Calculated properties

1. ZrRu6P4 in P-6m2: rev-vdW-DF2 average DOS within approximately ±0.4 eV of the Fermi level 0.386 states/eV per atom